Calculated properties

We ran r2SCAN on substitutional Er on the C site in 4H-SiC (site 2a, first coordination shell 4 × Si, average site–Si distance 1.89 Å) and found that its shortest Er–Si bond length, q = +2 is 2.34 Å, its displacement of Er from the lattice site in charge state +2 is 0.98 Å, its shortest Er–Si bond length, q = +1 is 2.35 Å, its displacement of Er from the lattice site in charge state +1 is 0.96 Å, its shortest Er–C bond length, q = -1 is 2.41 Å and its displacement of Er from the lattice site in charge state -1 is 0.95 Å. When substitutional Er on the Ge site in tetragonal ordered Ge0.25Si0.75 [P-4m2] (alloy with an ordered atomic arrangement) is calculated with DD-RSH-CAM, the shortest Er–Si bond length, q = +1 is 2.70 Å, the displacement of Er from the lattice site in charge state +1 is 0.96 Å, the shortest Er–Si bond length, q = 0 is 2.74 Å, the displacement of Er from the lattice site in charge state 0 is 0.86 Å, the shortest Er–Si bond length, q = -1 is 2.76 Å and the displacement of Er from the lattice site in charge state -1 is 0.95 Å.